DFT results

1. SrBiSe3 (space group C2/m): HSE06 average nearest-neighbor distance at the 7-coordinate Sr site 3.347 Å